* α-CTa2, (11-20) surface plane, d_slab = 7.7 Å: PBEsol mean nearest-neighbour distance 2.120 angstrom, film thickness (nucleus to nucleus) 6.081 angstrom, minimum atomic pair distance r_min 2.093 angstrom
* rhombohedral GaAlN2 in R3m, #160, (11-20) surface plane, d_slab = 4.7 Å: PBEsol mean nearest-neighbour distance 1.836 angstrom, film thickness (nucleus to nucleus) 3.268 angstrom, minimum atomic pair distance r_min 1.798 angstrom
* monoclinic RuCoSi2 in P2_1, #4, (100) surface plane, d_slab = 4.6 Å: PBE mean nearest-neighbour distance 2.327 angstrom, film thickness (nucleus to nucleus) 3.365 angstrom, minimum atomic pair distance r_min 2.316 angstrom
* monoclinic WMoS3Se in Cm, #8, sheet, 2-layer-thick film: r²SCAN+D3(BJ) mean nearest-neighbour distance 2.421 angstrom, thickness t measured between outermost atomic centres 9.591 angstrom, average spacing between adjacent layers 6.325 angstrom
* MnP-type zirconium monotelluride, (100) surface plane, d_slab = 3.7 Å: PBE mean nearest-neighbour distance 2.898 angstrom, film thickness (nucleus to nucleus) 3.430 angstrom, minimum atomic pair distance r_min 2.898 angstrom
* hexagonal GaVC2 in P6_3mc, #186, (11-20) surface plane, d_slab = 4.9 Å: PBEsol mean nearest-neighbour distance 1.883 angstrom, film thickness (nucleus to nucleus) 3.465 angstrom, minimum atomic pair distance r_min 1.807 angstrom
* trigonal Cd2SSe in P3m1, #156, (11-20) surface plane, d_slab = 6.3 Å: r²SCAN mean nearest-neighbour distance 2.525 angstrom, film thickness (nucleus to nucleus) 4.690 angstrom, minimum atomic pair distance r_min 2.462 angstrom
* TiGeO4 in P21/c, (001) surface, 7.4 Å film: PBEsol mean nearest-neighbour distance 1.843 angstrom, film thickness (nucleus to nucleus) 6.378 angstrom, minimum atomic pair distance r_min 1.787 angstrom
* hexagonal Y2In in P6_3/mmc, #194, (11-20) surface plane, d_slab = 5.3 Å: PBEsol mean nearest-neighbour distance 3.176 angstrom, film thickness (nucleus to nucleus) 3.254 angstrom, minimum atomic pair distance r_min 3.129 angstrom
* SnSSe in Cm, sheet, 2 layers: PBE+D3(BJ) mean nearest-neighbour distance 2.627 angstrom, thickness t measured between outermost atomic centres 9.265 angstrom, average spacing between adjacent layers 5.958 angstrom
* CdCl2 in R-3m, sheet, 4 layers: PBE+D3(BJ) mean nearest-neighbour distance 2.657 angstrom, thickness t measured between outermost atomic centres 20.51 angstrom, average spacing between adjacent layers 5.869 angstrom
* 2H-WSSe in P63mc, sheet, 1 layer: PBE+D3(BJ) mean nearest-neighbour distance 2.456 angstrom, thickness t measured between outermost atomic centres 3.264 angstrom, lattice parameter along the a axis 3.222 angstrom
* cubic NbMo in Pm-3m, #221, (110) surface plane, d_slab = 9.1 Å: PBE mean nearest-neighbour distance 2.724 angstrom, film thickness (nucleus to nucleus) 6.702 angstrom, minimum atomic pair distance r_min 2.724 angstrom
* orthorhombic barium diiodide in Pnma, #62, (010) surface plane, d_slab = 10.9 Å: PBE mean nearest-neighbour distance 3.485 angstrom, film thickness (nucleus to nucleus) 11.24 angstrom, minimum atomic pair distance r_min 3.484 angstrom
* monoclinic CdZnCl4 in C2/m, #12, sheet, 1 ML: PBE+D3(BJ) mean nearest-neighbour distance 2.514 angstrom, thickness t measured between outermost atomic centres 3.014 angstrom, lattice parameter along the a axis 3.686 angstrom, b 12.81 angstrom
* monoclinic Zn2Sn2GeO8 in C2/m, #12, (100) surface plane, d_slab = 10.4 Å: PBEsol mean nearest-neighbour distance 1.937 angstrom, film thickness (nucleus to nucleus) 8.711 angstrom, minimum atomic pair distance r_min 1.870 angstrom
* monoclinic CoNiSi4 in C2/m, #12, (001) surface plane, d_slab = 12.8 Å: LDA mean nearest-neighbour distance 2.268 angstrom, film thickness (nucleus to nucleus) 11.80 angstrom, minimum atomic pair distance r_min 2.231 angstrom
* B1 indium mononitride, (001) surface plane, d_slab = 7.0 Å: PBEsol mean nearest-neighbour distance 2.302 angstrom, film thickness (nucleus to nucleus) 4.610 angstrom, minimum atomic pair distance r_min 2.299 angstrom
* tetragonal Si5C2Ge3 in I-4m2, #119, (100) surface plane, d_slab = 5.4 Å: PBEsol mean nearest-neighbour distance 2.154 angstrom, film thickness (nucleus to nucleus) 4.708 angstrom, minimum atomic pair distance r_min 1.861 angstrom
* orthorhombic MnWSi2 in Amm2, #38, (010) surface plane, d_slab = 7.5 Å: PBEsol (remark: doubtful) mean nearest-neighbour distance 2.356 angstrom, film thickness (nucleus to nucleus) 6.169 angstrom, minimum atomic pair distance r_min 2.310 angstrom
* rutile chromium(IV) oxide, (100) surface plane, d_slab = 8.8 Å: PBEsol mean nearest-neighbour distance 1.822 angstrom, film thickness (nucleus to nucleus) 8.387 angstrom, minimum atomic pair distance r_min 1.760 angstrom
* InGa5As6 in Cm, (010) surface, 12.2 Å film: PBEsol mean nearest-neighbour distance 2.465 angstrom, film thickness (nucleus to nucleus) 11.01 angstrom, minimum atomic pair distance r_min 2.436 angstrom
* cubic PtInAl in F-43m, #216, (110) surface plane, d_slab = 8.8 Å: PBE mean nearest-neighbour distance 2.598 angstrom, film thickness (nucleus to nucleus) 7.181 angstrom, minimum atomic pair distance r_min 2.506 angstrom
* hexagonal La3ScGe3 in P-6m2, #187, (11-20) surface plane, d_slab = 7.0 Å: PBE mean nearest-neighbour distance 2.863 angstrom, film thickness (nucleus to nucleus) 5.079 angstrom, minimum atomic pair distance r_min 2.646 angstrom